{"formula": "Si3C", "sg": "#156", "case": "neutral hydrogen interstitial defect, periodic cell with 36 atoms", "xc": "GFN1-xTB (tight binding)", "N(E) within ~0.4 eV of EF [states/eV per atom]": 0.147}
{"formula": "LiTi2O4", "sg": "#44", "xc": "RPBE", "N(E) within ~0.4 eV of EF [states/eV per atom]": 0.239}
{"formula": "LuLaPt2Bi2", "sg": "#160", "case": "neutral platinum vacancy (next to 4 Bi, 1 La and 3 Lu), periodic cell with 24 atoms", "xc": "DFT (PBE)", "N(E) within ~0.4 eV of EF [states/eV per atom]": 0.139}
{"formula": "HfPtSe2Te2", "sg": "P3m1", "case": "Sb substituting for Te (next to 3 Pt), 1 in 8", "xc": "rVV10", "N(E) within ~0.4 eV of EF [states/eV per atom]": 0.333}
{"formula": "WCrSi4", "sg": "C2/m", "case": "neutral Cr vacancy, 36-atom cell", "xc": "r2SCAN meta-GGA", "remark": "doubtful: the average over energy may be far from the value at the Fermi level itself, and can even change the other way", "N(E) within ~0.4 eV of EF [states/eV per atom]": 0.126}
{"formula": "IrPtGeSi", "sg": "#6", "case": "(001) biaxial strain ε∥ = -1.5%, ordered-cell indexing", "xc": "DFT-LDA", "N(E) within ~0.4 eV of EF [states/eV per atom]": 0.185}
{"formula": "VMoCo2Ni2", "sg": "#5", "xc": "DFT (PBE)", "N(E) within ~0.4 eV of EF [states/eV per atom]": 1.180}
{"formula": "Al4N3P", "sg": "#38", "case": "neutral nitrogen vacancy (site 1 of 2), periodic cell with 32 atoms", "xc": "DFT (PBEsol)", "N(E) within ~0.4 eV of EF [states/eV per atom]": 0.126}
{"formula": "AuSn4", "sg": "C2/c", "case": "neutral O interstitial, 30-atom cell", "xc": "DFT (PBEsol)", "N(E) within ~0.4 eV of EF [states/eV per atom]": 0.395}
{"formula": "NiIrGe", "sg": "#129", "case": "cobalt atom occupying a nickel lattice site, 12.5% Co-doped", "xc": "DFT (PBEsol)", "remark": "doubtful: the average over energy may be far from the value at the Fermi level itself, and can even change the other way", "N(E) within ~0.4 eV of EF [states/eV per atom]": 0.839}
{"formula": "ordered BiTa0.5Nb1.5Ge2Sb", "sg": "#107", "xc": "DFT (PBEsol)", "N(E) within ~0.4 eV of EF [states/eV per atom]": 0.303, "energy relative to the composition-weighted average of BiNb2Ge2Sb and BiTa2Ge2Sb in their P4mm forms [meV atom⁻¹]": -2.538}
{"formula": "AgAl3", "sg": "Cmmm", "xc": "DFT (PBEsol)", "N(E) within ~0.4 eV of EF [states/eV per atom]": 0.360}
{"formula": "Zr10Sn7", "sg": "P-31m", "xc": "DFT-LDA", "N(E) within ~0.4 eV of EF [states/eV per atom]": 0.658}
{"formula": "Ag5NiSn2", "sg": "#25", "case": "germanium atom occupying a tin lattice site (site 2 of 2), 25% Ge-doped", "xc": "r2SCAN meta-GGA", "N(E) within ~0.4 eV of EF [states/eV per atom]": 0.300}
{"formula": "AgCuIn4", "sg": "I422", "xc": "DFT (PBE)", "N(E) within ~0.4 eV of EF [states/eV per atom]": 0.361}
{"formula": "ordered TiGe0.25Si1.75", "sg": "#5", "xc": "r2SCAN meta-GGA", "N(E) within ~0.4 eV of EF [states/eV per atom]": 0.330}
{"formula": "Pt3Au", "sg": "#65", "case": "silver atom occupying a platinum lattice site (next to 2 Au and 10 Pt), 16.7% Ag-doped", "xc": "LDA+SOC", "N(E) within ~0.4 eV of EF [states/eV per atom]": 0.823}
{"formula": "Mo2CB", "sg": "#166", "case": "neutral boron self-interstitial, periodic cell with 28 atoms", "xc": "DFT-LDA", "N(E) within ~0.4 eV of EF [states/eV per atom]": 0.488}
{"formula": "Cu6SnGe", "sg": "Pmm2", "case": "neutral Sn vacancy, 32-atom cell", "xc": "DFT (PBEsol)", "N(E) within ~0.4 eV of EF [states/eV per atom]": 0.290}
{"formula": "ordered W0.5Mo0.5N", "sg": "#156", "case": "vanadium atom occupying a tungsten lattice site (site 2 of 3), 16.7% V-doped", "xc": "DFT (PBE)", "N(E) within ~0.4 eV of EF [states/eV per atom]": 0.716, "spin polarisation near the Fermi level [%]": 2.63, "total magnetic moment per cell [μB]": 0.509, "maximum local spin moment [μB]": 0.406}
{"formula": "ThRhAl", "sg": "#157", "case": "platinum atom occupying a rhodium lattice site (next to 6 Al and 3 Th), substituted fraction x = 1/9", "xc": "optB88-vdW", "N(E) within ~0.4 eV of EF [states/eV per atom]": 0.639}
{"formula": "TaNbGa6", "sg": "C2/m", "xc": "PW91", "N(E) within ~0.4 eV of EF [states/eV per atom]": 0.225}
{"formula": "NaAlSi", "sg": "P4/nmm", "case": "under +0.75% of biaxial strain in the (001) plane", "xc": "SCAN", "N(E) within ~0.4 eV of EF [states/eV per atom]": 0.116}
{"formula": "TiVS4", "sg": "P-3m1", "case": "Ga substituting for V, under -2.4% of biaxial strain in the (0001) plane, 1 in 4", "xc": "DFT-LDA", "N(E) within ~0.4 eV of EF [states/eV per atom]": 0.407, "spin polarisation near the Fermi level [%]": 7.13, "maximum local spin moment [μB]": 0.222}